Compound & Space group & System & Theory & Remark & Harmonic mean of the directional hole effective masses [mₑ] \\
\hline
Cs2SnCl6 & Fm-3m, #225 & under 1 GPa pressure & RPBE & doubtful & 1.533 \\